{"formula": "interstitial H near the SiO2/Si0.75Ge0.25(001) interface, with Si0.75Ge0.25 strained to match Si", "case": "1.0 Å into the Si0.75Ge0.25 from interface 2, bonded to 1 O at charge +1, bonded to 1 Si at charge -1, Fermi level at the VBM of Si0.75Ge0.25, against H2 molecules", "xc": "HISS", "remark": "one site in one model; probably a metastable form; not checked against measurements", "ΔHf (q = 0) [eV]": 1.60}
{"formula": "nitrogen substituting for oxygen in amorphous indium gallium oxide with In:Ga = 1:2", "case": "O site originally coordinated by two Ga (1.81, 1.86 Å) and one In (2.06 Å), Fermi level at the CBM, referenced to ½N2 and ½O2", "xc": "HSE06", "remark": "a learned potential made the glass; not checked against measurements, and a related check on crystals missed; a single hole may be bound too weakly; one site in one model", "charged-state formation energy (q = 0) [eV]": 4.69}
{"formula": "Ru(C2H4)F4 adsorbed on Ru(0001)", "xc": "optB88-vdW//rev-vdW-DF2", "remark": "the same calculation in rev-vdW-DF2 missed its lab check; some starts fell apart, so it may be short-lived", "formation energy relative to Ru(s), CH4(g), HF(g) and H2(g) [eV]": 0.70}
{"formula": "surface-bound SiBr2CH3 on (210)-oriented HfSi (silicon termination, axial lengths b < c < a)", "xc": "RPBE//rev-vdW-DF2", "remark": "the same calculation in rev-vdW-DF2 missed its lab check", "E_form using CH4, SiH4, HBr and H2 gases as references [eV]": -1.99}
{"formula": "CH3C(CH3)CH3 adsorbed on the Mo/N-terminated (001) surface of β-Mo2N", "xc": "RPBE//rev-vdW-DF2", "remark": "the same calculation in rev-vdW-DF2 missed its lab check", "ΔE_form (ref. CH4(g) and H2(g)) [eV]": 3.39}
{"formula": "OH* on Al-terminated θ-CuAl2(001)", "xc": "optB88-vdW//rev-vdW-DF2", "remark": "the same calculation in rev-vdW-DF2 missed its lab check", "ΔE_form (ref. H2O(g) and H2(g)) [eV]": -1.57}
{"formula": "cyclo[CCHCHCHCHCH] surface species on platinum (111)", "xc": "RPBE//rev-vdW-DF2", "remark": "the same calculation in rev-vdW-DF2 missed its lab check", "ΔE_form (ref. CH4(g) and H2(g)) [eV]": 8.08}
{"formula": "Cl_O in a-InGaZnO4 (cooling rate 270 K/ps)", "case": "O position, pre-defect bond distances (Å): 1.87 (Ga), 2.03 (Zn), 2.05 (Zn), 2.26 (In), EC − EF = 0, ref. ½Cl2 and ½O2", "xc": "HSE06", "remark": "a learned potential made the glass; not checked against measurements; one site in one model; in a larger cell the conduction band may take its electrons; includes a lasting rearrangement of the glass", "charged-state formation energy (q = -1) [eV]": 2.32}
{"formula": "substitutional nitrogen impurity (N_O) in amorphous Ga2O3", "case": "at an O site with original Ga–O bond lengths of 1.81, 1.87 and 1.92 Å, EF at the CBM, referenced to ½N2 and ½O2", "xc": "HSE06 (relaxed in HSE06)", "remark": "a learned potential made the glass; not checked against measurements, and a related check on crystals missed; one site in one model", "charged-state formation energy (q = +1) [eV]": 6.57, "charged-state formation energy (q = 0) [eV]": 4.87, "charged-state formation energy (q = -1) [eV]": 3.11}
{"formula": "interstitial O in amorphous In-Zn-O with an In/Zn atomic ratio of 5/1", "case": "at a site where it rests at charge 0 as a peroxide ion, with O bonded to Zn at 1.98 Å, Zn at 2.05 Å, In at 2.22 Å, and O bonded to Zn at 2.01 Å, In at 2.42 Å, In at 2.44 Å, Fermi level at the conduction band minimum, against ½O2", "xc": "r2SCAN", "remark": "a learned potential made the glass; not checked against measurements, and a related check on crystals missed; one site in one model", "charged-state formation energy (q = 0) [eV]": 0.46}
{"formula": "interstitial C near the interface of SiO2 on the polar faces of 4H-SiC", "case": "0.9 Å into the amorphous SiO2 from interface 1, the Si face, (0001), of 4H-SiC against SiO2, bonded to 1 C + 1 O + 1 Si at charge +2, bonded to 1 C + 2 Si at charge -2, Fermi level at the VBM of 4H-SiC, against graphite", "xc": "HSE06", "remark": "one site in one model; the defect moves or rebonds away from this site; not checked against measurements", "ΔHf (q = +2) [eV]": -0.98, "ΔHf (q = 0) [eV]": 1.62, "ΔHf (q = -1) [eV]": 3.95, "ΔHf (q = -2) [eV]": 7.06}
{"formula": "interstitial F in amorphous Ga-Zn-O with an Ga/Zn atomic ratio of 2/1", "case": "site of a twofold-coordinated fluoride anion at charge -1, F–Ga distances of 2.05 and 2.05 Å, Fermi energy at the conduction band edge, with respect to ½F2", "xc": "DD-PBE0", "remark": "a learned potential made the glass; not checked against measurements; one site in one model", "charged-state formation energy (q = -1) [eV]": -4.06}
{"formula": "adsorbed SiH2N(CH3)2 on Sc–Si-terminated ScSi(010) (lattice constants ordered c < a < b)", "xc": "r2SCAN+rVV10//rev-vdW-DF2", "remark": "the same calculation in rev-vdW-DF2 missed its lab check; the program warned about an electronic state", "E_form using CH4, NH3, SiH4 and H2 gases as references [eV]": 0.33}
{"formula": "AlCl2* on Al-terminated Al3Ta(110)", "xc": "rev-vdW-DF2", "remark": "this method missed its lab check", "formation energy referenced to solid Al and gas-phase HCl and H2 [eV]": -3.22}
{"formula": "COH adsorbed on Mo(321)", "xc": "RPBE//rev-vdW-DF2", "remark": "the same calculation in rev-vdW-DF2 missed its lab check", "formation energy E_f with respect to gaseous CH4, H2O and H2 [eV]": 1.68}
{"formula": "adsorbed AlCl3F on Al/Rh-terminated RhAl(110)", "xc": "optB88-vdW//rev-vdW-DF2", "remark": "the same calculation in rev-vdW-DF2 missed its lab check; some starts fell apart, so it may be short-lived", "formation energy relative to Al(s), HCl(g), HF(g) and H2(g) [eV]": -6.70}